An O atom (of a hydroxyl; neighbours Zn at 1.96 Å (which has 4 O), Zn at 2.10 Å (4 O), Zn at 2.20 Å (5 O); H at 0.966 Å; 0.97 Å from the defect) at interstitial H (charge -1; as a hydroxyl; nearest metals Zn at 2.5 Å, Zn at 2.5 Å, Zn at 2.7 Å, Zn at 3.2 Å and Zn at 3.6 Å) in a-InGaZnO4 at a low density of 5.53 g/cm³ was studied in LAK on r2SCAN geometries (remark: such values missed their lab check; a learned potential made the glass; it may ionize in a larger cell; metals trap two of the electrons, and in HSE06 such forms are almost never as stable as charge +1; includes a lasting rearrangement of the glass), where its quadrupole coupling C_Q of ¹⁷O equals -6.99 MHz and its field-gradient asymmetry η equals 0.09.